Q: What does DD-PBE0 on HSE06 geometries give for the Mg_Al-Ge_Al complex in AlN (charge -1, spin 1/2, about C1 symmetry, nucleus: N with 3 Al at 1.87 to 1.89 Å and 1 Ge at 2.00 Å, 2.0 Å from the atom with the most spin) (remark: this charge is never the stable one)?
A: The isotropic ¹⁴N hfcc is 70.7 MHz, the nitrogen-14 anisotropic hyperfine parameter (A∥ − a)/2 is 5.32 MHz, the ¹⁴N NQCC is 1.43 MHz and the net spin within the atom's Voronoi cell is 0.127 electrons.

Task: estimate the r2SCAN-D4/SMD//B3LYP-D4 with no outer waters result for the aqueous conversion of [Fe(C5H8NO4)(OH)(H2O)3]⁺ (octahedral, sextet, ligand bound by 1 amine N and 1 carboxyl O, protonated at carboxyl O) to [Fe(C5H8NO4)(OH)(H2O)4]⁺ (octahedral, sextet, ligand bound by 1 carboxyl O, protonated at amine N) (balanced by liquid water; ligand, in any protonation state: L-glutamate) (remark: not checked against measurements).
Answer: standard Gibbs energy change (ΔG°, 25 °C) 0.2 kJ/mol

Task: estimate the RPBE on r2SCAN geometries result for vacancy-mediated chromium diffusion in cubic NiSi₂ [Fm3̄m, cubic] (substitutional on the Ni site, paired with a Ni vacancy, chemical potentials limited by the elemental phases or spontaneous vacancy formation, competing compounds neglected) (remark: the same calculation in r2SCAN missed its lab check; diffusion in real samples may be far faster).
Answer: Q with thermal equilibrium vacancies (Ni-rich limit) 5.15 eV and Q with thermal equilibrium vacancies (Si-rich limit) 4.21 eV

Q: What does r2SCAN give for the Vac_B-C_As complex in c-BAs (charge 0, C3v symmetry, local vibrational mode: the 4th highest of 5, in a phonon gap) (remark: its lab check passed, but had no case like this; a nearby empty level may soften the modes too much; another spin is lower in r2SCAN)?
A: The mode frequency (harmonic) is 422 cm⁻¹ and the harmonic LVM frequency (defect carbon as ¹³C instead of ¹²C) is 413 cm⁻¹.

Task: estimate the rev-vdW-DF2//r2SCAN+rVV10 result for the reaction TiCl3* → TiCl2* + Cl* (further dissociation; following TiCl4 → TiCl3* + Cl*; the grafted Ti is bonded to two O of the surface) on adsorbate-free monoclinic ZrO₂(1̄11) (1.33 nm² slab cell) (remark: not checked against measurements).
Answer: forward activation energy 0.07 eV and activation energy for the back reaction 0.16 eV

Q: What does PBEsol ΔSCF on r2SCAN+rVV10 geometries give for a surface Zn atom (bonded to 3 O, and to C and Zn of the adsorbate; 1.2 Å below the adsorbate-free surface's top heavy atom) beside intact adsorbed ZnEt2 on hydroxylated wurtzite ZnO(0001) with a bridging OH density of 5.6 × 10¹⁴ cm⁻² (adsorbate coverage of 0.92 per nm²) (remark: its lab check passed, but had no case like this; the slab has an unscreened polarization field; the slab's own field lowers the top's lines by roughly 0.2 eV against the substrate's; at best metastable, as a reacted form is lower; a bond of the surface opens)?
A: The Zn 2p3/2 BE shift from the substrate signal is 0.60 eV.

Q: What does transition-state theory with Eckart tunneling on ωB97M-V//ωB97X-D3(BJ) give for the gas-phase proton-transfer reaction SiHCl₂NH₂ + NH₃ → SiCl₂(NH₂)₂ + H₂ (remark: this method missed its lab check on rates)?
A: The log10 of the fraction of collisions leading to reaction at 100 °C (high-pressure limit) is -22.6, the log10 of the fraction of collisions leading to reaction at 200 °C (high-pressure limit) is -19.1, the log10 of the fraction of collisions leading to reaction at 300 °C (high-pressure limit) is -16.7 and the log10 of the fraction of collisions leading to reaction at 400 °C (high-pressure limit) is -15.0.

Task: estimate the rev-vdW-DF2 result for CHCHCCHCCHCH adsorbed on Al/Cu-terminated η2-CuAl(001) (axes b < c < a).
Answer: q_Bader(ads) -3.17 e, Δφ on adsorption at 1.23 nm² per adsorbate -0.11 eV and maximum harmonic vibrational wavenumber of the adsorbate 2988 cm⁻¹

Task: estimate the r2SCAN+rVV10 result for a C atom (in C12H33HfN4; bonded to 3 H and N; one of 4 alike) of reacted Hf(NEtMe)4 (turned into C12H33HfN4 (with H from the slab, on O)) on amorphous HfO₂ surface with OH at an areal density of 6.7 nm⁻² (adsorbate coverage of 0.42 per nm²) (remark: one small patch, and a learned potential made the glass; other products may be lower).
Answer: shortest C–H bond length 1.09 Å, d_max(C–H) 1.10 Å, d(C–N) 1.44 Å and vertical position with respect to the top non-H surface atom prior to adsorption 1.2 Å

Task: estimate the r2SCAN result for an extra V atom in amorphous Ti38B25N37 (relaxed from the largest voids, mean over sites) (remark: a learned potential made the glass).
Answer: Q_B(V), relaxed site 1.20 e, atomic volume of V at its relaxed site from Bader analysis 10.2 Å³, magnetic moment of V at its equilibrium site 1.00 μB and equilibrium distance between V and the closest atom 2.02 Å

Q: What does rev-vdW-DF2 give for the band of the Si-O stretch of OH bonded to Si (2 modes per cell) at the reacting site before the step Hf-O-H* + SiH(NMe2)3 → Hf-O-SiH(NMe2)2* + HNMe2 (earlier: HfCl4 binds at O-H and loses Cl as HCl, then H2O replaces the grafted group's Cl with OH, releasing HCl (three times)) on α-cristobalite SiO₂(101) with a single-silanol density of 4.9 nm⁻² (lateral cell size 1.6 nm²) (remark: such values missed their lab check in r2SCAN+rVV10)?
A: The intensity-weighted ⟨ν̃_harm⟩ is 919 cm⁻¹.

Task: estimate the r2SCAN result for cubic InAs [F4̄3m, cubic] ([221] tensile deformation with full transverse and shear relaxation).
Answer: strain perpendicular to both the pulling direction and [11̄0] at 15% axial extension -6.9 %, strain perpendicular to both the pulling direction and [11̄0] at 17.5% axial extension -8.4 %, strain perpendicular to both the pulling direction and [11̄0] at 20% axial extension -9.9 %, strain perpendicular to both the pulling direction and [11̄0] at 22.5% axial extension -11.5 % and strain perpendicular to both the pulling direction and [11̄0] at 25% axial extension -11.0 %

Q: What does binary-encounter-Bethe (BEB) theory on G0W0 levels//ωB97X-D3(BJ) give for gaseous HfMe2 (name: dimethylhafnium) (remark: not checked against measurements; the spin-orbit correction may lower a closed shell slightly too much)?
A: The maximum of the total ionization cross section σ_ion(E) for electron collisions is 13.4 Å² and the energy of the electron-impact ionisation cross-section maximum is 60 eV.

Q: What does r2SCAN on HSE06 geometries give for the Y_Al-Cl_O complex in alpha-Al₂O₃ (charge 0, spin 1/2, about C1 symmetry, nucleus: O with 3 Al at 1.83 to 1.97 Å and 1 Y at 2.35 Å, 2.35 Å from the atom with the most spin) (remark: this charge is never the stable one)?
A: The eQV_zz/h at the ¹⁷O nucleus is 2.77 MHz and the net spin within the atom's Voronoi cell is 0.036 electrons.

Task: estimate the PBEsol on HSE06 geometries result for Ti on Mg's site next to a vacancy of Mg in MgO [Fm-3m] (charge -1, spin 1/2, about Cs symmetry, nucleus: O with 5 Mg at 2.11 to 2.16 Å and 1 Ti at 2.14 Å, 2.14 Å from the atom with the most spin).
Answer: isotropic part of the ¹⁷O hyperfine tensor 1.30 MHz, anisotropic ¹⁷O hyperfine coupling constant b (A∥ = a + 2b) -0.81 MHz, eQV_zz/h at the ¹⁷O nucleus -0.64 MHz and net spin within the atom's Voronoi cell 0.005 electrons

Q: What does r2SCAN+rVV10 give for the etch step (*Si)SiF3 + Br(g) → *Si• + SiBrF3(g) (Br• breaking the last Si-Si back bond; once the site has reacted with 2 F2) on Si(100)-(2×1):F with one F on each dimer atom (lateral cell area of 1.18 nm²) (remark: not checked against measurements; its electronic state is in doubt; without the halogen atom's spin-orbit coupling)?
A: The energy change from the separated reactants to the products as adsorbed, desorption not included is -2.19 eV.

Q: What does r2SCAN+rVV10 give for monoclinic (P21/c) HfO2 with Sr on 3.12% of the cation sites, compensating vacancies on 1.56% of the O sites and uncompensated vacancies on 1.56% of the O sites (stress-free, one quasi-random Hf31SrO62 cell)?
A: The mean atomic charge of Sr from Bader analysis is 1.52 e, the mean atomic charge of Hf from Bader analysis is 2.68 e and the mean atomic charge of O from Bader analysis is -1.36 e.

Task: estimate the PBEsol result for the Re adatom on single-layer 1T-HfS₂ (remark: the same calculation in r2SCAN+rVV10 missed its lab check on barriers).
Answer: adatom migration barrier for hopping in the most favorable direction 0.758 eV

Task: estimate the ωB97M-V//ωB97X-D3(BJ) result for the gas-phase dissociation Cr(CO)4(PMe3) → Cr(CO)3(PMe3) + CO (remark: not checked against measurements).
Answer: energy required to break the bond at T = 0 K 1.61 eV

Q: What does DD-r2SCAN give for N_O in cubic Y₂O₃ [Ia3̄, cubic] (spin-polarized, total moment 1 μB at charge state +2 and 0 μB at charge state +1) (remark: one charge is never the lowest (negative U); the spin is unsure; such values missed their lab check)?
A: The emission bandwidth at 0 K for electron capture by a center of charge +2 is 0.60 eV.

Task: estimate the r2SCAN (VASP) result for Mn substituting for Ga at the (111) coherent twin boundary in cubic GaP [F4̄3m, cubic] (rotational twin, charge state -1) (remark: not checked against measurements; uncertain by about 0.005 eV from the potential step across the fault).
Answer: dopant segregation energy at the site closest to the fault plane, taken from the side of the polar fault with the lower dopant energy, negative values meaning segregation is favored -0.019 eV

Q: What does r2SCAN with half a core hole give for an O atom (neighbours Zn at 1.94 Å (which has 4 O), Zn at 1.97 Å (3 O), Zn at 2.07 Å (4 O), Zn at 2.17 Å (5 O); 2.73 Å from the defect) at an O vacancy (charge +2; the missing O was bonded to 1 In and 3 Zn; nearest metals Zn at 2.0 Å, Zn at 2.2 Å, In at 2.4 Å, Zn at 2.7 Å and Zn at 3.3 Å) in amorphous indium-zinc oxide (1:2 In:Zn) (1 eV broadening, energies calibrated against the measured ZnO peak) (remark: such values missed their lab check; a learned potential made the glass; includes a lasting rearrangement of the glass)?
A: The O K-edge XANES onset energy at σ = 0.25 Mb is 531.11 eV, the spectral centroid E_c of the oxygen K-edge absorption in the range 528 to 548 eV is 538.46 eV, the O K-edge XAS peak position (1st of 3 peaks) is 533.2 eV, the energy of the 2nd of 3 maxima in the oxygen K-edge X-ray absorption spectrum is 537.1 eV and the photon energy at the 3rd of 3 O K-edge absorption maxima is 540.9 eV.

Q: What does LAK with a full core hole on r2SCAN geometries give for an O atom (neighbours Zn at 1.93 Å (which has 4 O), Zn at 1.98 Å (5 O), Zn at 1.99 Å (4 O), Zn at 2.10 Å (5 O)) in amorphous In-Ga-Zn oxide (In:Ga:Zn = 1:1:4) (defect-free, quenched sample 5, 1 eV broadening, energy scale calibrated to ZnO's measured peak) (remark: such values missed their lab check; a learned potential made the glass)?
A: The O K-edge XANES onset energy at σ = 0.25 Mb is 531.87 eV, the spectral centroid E_c of the oxygen K-edge absorption in the range 528 to 548 eV is 538.32 eV, the O K-edge XAS peak position (1st of 2 peaks) is 534.6 eV and the energy of the 2nd of 2 maxima in the oxygen K-edge X-ray absorption spectrum is 537.9 eV.

Q: What does RPBE//rev-vdW-DF2 give for the reaction Mo(C6H6)2* → Mo(cyclo[CCHCHCHCHCH])(C6H6)* + H* on Si-terminated tetragonal MoSi2(112) precovered with 4.8 CH3 per nm² (simulation cell of 1.65 nm² in the surface plane) (remark: the barrier may be too high, as the path starts above the reactants' lowest state; the barrier may be too low, as DFT didn't follow the whole path; DFT didn't follow the whole path)?
A: The transition-state energy referenced to the vapor-phase reactant is 2.70 eV.

Task: estimate the harmonic transition-state theory on RPBE//rev-vdW-DF2 result for CCHCH₂O* dissociation to CCHCHO* + H* at the (111) surface of platinum.
Answer: log10 of the rate constant of the forward reaction in s⁻¹ at 200 °C 8.3, log10 of the rate constant of the forward reaction in s⁻¹ at 300 °C 9.1, log10 of the rate constant of the forward reaction in s⁻¹ at 400 °C 9.7 and base-10 logarithm of the per-site reverse rate constant in s⁻¹ at 300 °C and unit coverages 2.9

Q: What does r2SCAN+rVV10 give for a surface O atom (bonded to 3 Ti, and to In of the adsorbate; level with the adsorbate-free surface's top heavy atom; one of 2 alike) beside the adsorbed product of the step O-H* + InMe3 → O-InMe2* + CH4 on O-terminated TiN(111) (1 ML of O on the sites of the next N layer, with H on one third of the O atoms) (adsorbate coverage of 1.08 per nm²) (remark: an idealized termination; the product may have lower forms)?
A: The shortest O–Ti bond length is 2.05 Å, the d_max(O–Ti) is 2.07 Å and the O(surface)-In(adsorbate) bond distance is 2.25 Å.

Task: estimate the r2SCAN result for an In atom (bonded to 5 O; 3.42 Å from the defect) at an O vacancy with one H 2.1 Å away (charge -1; as H on metal; the missing O was bonded to 1 In and 3 Zn; the metals nearest to the vacant site are Zn at 1.6 Å, Zn at 1.9 Å, In at 2.0 Å, Zn at 2.7 Å and Zn at 3.3 Å) in amorphous 3:1:1 indium-gallium-zinc oxide (remark: such values missed their lab check, which had only other elements; a learned potential made the glass; it may ionize in a larger cell; metals trap two of the electrons, and in HSE06 such forms are almost never as stable as charge +1; the sign means little, as η is near 1).
Answer: ¹¹⁵In C_Q 277 MHz and electric-field-gradient (EFG) asymmetry η 0.95

Task: estimate the HSE06 on r2SCAN geometries result for an O atom (bonded to 1 In and 2 Ga at 1.89 to 2.18 Å) in amorphous indium-gallium oxide (1:5 In:Ga) (no defects, quench #4) (remark: such values missed their lab check; a learned potential made the glass).
Answer: ¹⁷O quadrupole coupling C_Q (eQV_zz/h) 5.27 MHz

Q: What does r2SCAN give for an In atom (with a share of the trapped electrons; neighbours O at 2.09, 2.13, 2.24 and 2.31 Å; nearest metal Ga at 2.95 Å; 2.21 Å from the defect) at an O vacancy holding one H (charge -1; as H on metal; the missing O was bonded to 4 In; nearest metals In at 2.1 Å, In at 2.2 Å, In at 2.3 Å, In at 2.4 Å and Ga at 2.7 Å) in amorphous In-Ga oxide (In:Ga = 2:1) (remark: a learned potential made the glass; it may ionize in a larger cell; metals trap two of the electrons, and in HSE06 such forms are almost never as stable as charge +1)?
A: The n_s(defect) − n_s(no defect) within the same atom's sphere is 0.10.

Q: What does r2SCAN+rVV10//rev-vdW-DF2 give for SiHI₂(ads) → SiI₂(ads) + H(ads) on Mo₃Si(110) (Si termination, Cl precoverage 4.4 nm⁻²) (simulation cell of 1.35 nm² in the surface plane) (remark: the same calculation in rev-vdW-DF2 missed its lab check on clean surfaces' barriers; the layer rearranges into a higher form than its reference, and a lower one may exist)?
A: The intrinsic activation energy of the surface step, from the adsorbed reactant is 0.26 eV.

Q: What does LC-ωPBE-D3(BJ)/SMD//B3LYP-D4 give for H₃O⁺-assisted hydrolysis of SiF₃–OSi(OH)₃ (a cluster mimicking SiO₂) at the Si–O bond in water (1 further explicit water, etchant at 1 M, a competing associative pathway, the lowest found being a different one) (remark: this method missed its lab check; with so few waters the barrier may be far off)?
A: The Gibbs energy of activation at 25 °C taken as the largest increase from the reactants or any preceding minimum is 106.4 kJ/mol.

Q: What does HISS give for near-interface N_O in a-SiO₂/a-InGaZnO₄ (model 2) (3.5 Å from interface 1 on the amorphous InGaZnO₄ side) (remark: one site in one model; the glass itself may hold the carrier; includes a wider rearrangement of the stack; an unsure charge correction; the same calculation in HSE06 missed its lab check)?
A: The +5/-1 trap level above the valence band edge of amorphous InGaZnO₄ is 2.73 eV.